First-principles data

Formula	Symmetry	Theory	Result
Ir₃Ru	Pm3̄m	PBEsol	density 20.27 g/cm³; mean distance to the nearest neighbour 2.698 Å; lattice constant a 3.815 Å; mean distance from the Ru site to its 12 nearest neighbours 2.698 Å
AlHg₂NaS₄	I4̄2m	HSE06	density 4.941 g/cm³; mean distance to the nearest neighbour 2.392 Å; lattice constant a 6.078 Å; lattice constant c 10.54 Å; mean distance from the Na site to its 4 nearest neighbours 2.721 Å